{"compound": "Si dangling bond with three O neighbors and an added H atom near the polar 4H-SiC/SiO2 interface", "system": "4.6 Å into the amorphous SiO2 from interface 1, the Si face, (0001), of 4H-SiC against SiO2", "method": "r²SCAN", "remark": "one site in one model; a lower structure may be missing; the same calculation in HSE06 missed its lab check", "binding energy (positive if bound) relative to interstitial H 4.1 Å into the amorphous SiO2 (Fermi level at the VBM of 4H-SiC) [eV]": 0.40, "binding energy (positive if bound) relative to interstitial H 4.1 Å into the amorphous SiO2 (Fermi level at mid-gap of 4H-SiC) [eV]": 3.00, "binding energy (positive if bound) relative to interstitial H 4.1 Å into the amorphous SiO2 (Fermi level at the CBM of 4H-SiC) [eV]": 3.07}
{"compound": "an O vacancy with added H near the interface of amorphous SiO2 on amorphous InGaZnO4", "system": "0.7 Å into the amorphous InGaZnO4 from interface 2", "method": "HSE06", "remark": "one site in one model; a lower structure may be missing; the passivant doesn't stay bonded at the defect; binding against interstitial H probably comes from the glass's unlike sites, not an attraction; includes a wider rearrangement of the stack; its depth differs with its charge; not checked against measurements", "E_bind (> 0 if bound) relative to interstitial H 4.1 Å into amorphous SiO2, EF at mid-gap (a-InGaZnO4) [eV]": 0.69}